DFT results

Zr interface diffusion at the Cu(111) ∥ TaN(0001) CSL interface (WC-type TaN, N termination), lattices matched 4:3 by surface cells, in-plane rotation 30°, TaN lattice strained to fit by -0.6% and -0.6%
functional: PBEsol
remark: the same calculation in r2SCAN missed its lab check; an idealized interface
E(substitutional Zr) − E(most stable Zr state there): 0.00 eV
excess energy of the Zr_Cu–V_Cu defect complex over the most favorable Zr state there: 0.03 eV